Calculated properties

| Compound | Symmetry | Theory | Result | measured |
|---|---|---|---|---|
| tetragonal Zr2SiAs3 | P-4m2, #115 | DFT-r2SCAN | D_calc 6.49 g/cm^3; cohesive energy per atom 5.01 eV/atom; DOS at E_F 0.262 per eV per atom | - |
| tetragonal lithium nitride hydride (Li4NH) | I4_1/a, #88 | r²SCAN+rVV10 | D_calc 1.25 g/cm^3; formation energy with respect to competing phases -4 meV/atom; cohesive energy per atom 2.74 eV/atom | - |
| ScSiBr | P-3m1 | DFT-PBE | D_calc 3.43 g/cm^3; formation energy with respect to competing phases 86 meV/atom; cohesive energy per atom 4.42 eV/atom; DOS at E_F 0.24 per eV per atom | - |
| tetragonal Na2InAlS4 (sodium indium aluminum sulfide) | I-4, #82 | r²SCAN+rVV10 | D_calc 2.75 g/cm^3; formation energy with respect to competing phases 34 meV/atom; cohesive energy per atom 3.85 eV/atom | - |
| orthorhombic ThMg3C (thorium magnesium carbide) | Cmcm, #63 | DFT-PBEsol | D_calc 4.93 g/cm^3; DOS at E_F 0.46 per eV per atom | - |
| trigonal cesium nonachlorodibismuthate (Cs3Bi2Cl9) | P-3m1, #164 | r²SCAN+rVV10 | D_calc 4.08 g/cm^3; formation energy with respect to competing phases -10 meV/atom; cohesive energy per atom 3.17 eV/atom | Cs3Bi2Cl9 (Pnma): density = 3.848 g/cm³ (298 K) |
| monoclinic NaPa2TaO8 (sodium protactinium tantalum oxide) | C2, #5 | r²SCAN+rVV10 | D_calc 8.94 g/cm^3; cohesive energy per atom 7.24 eV/atom | - |
| tetragonal RbF3 (rubidium fluoride) | I4_1/amd, #141 | r²SCAN+rVV10 | D_calc 3.43 g/cm^3; formation energy with respect to competing phases 156 meV/atom; cohesive energy per atom 2.33 eV/atom | - |
| monoclinic AlHg2SBr2 | C2/m, #12 | r²SCAN+rVV10 | D_calc 6.00 g/cm^3; cohesive energy per atom 2.65 eV/atom | - |
| SmThN2Br | P2/m | DFT-r2SCAN | D_calc 7.74 g/cm^3; formation energy with respect to competing phases -2 meV/atom | - |
| Na3Pb2Cl7 | Cm | r²SCAN+rVV10 | D_calc 4.11 g/cm^3; cohesive energy per atom 3.36 eV/atom | - |
| CsK3Se2 | Pn-3m | r²SCAN+rVV10 | D_calc 2.78 g/cm^3; formation energy with respect to competing phases 63 meV/atom; cohesive energy per atom 2.74 eV/atom | - |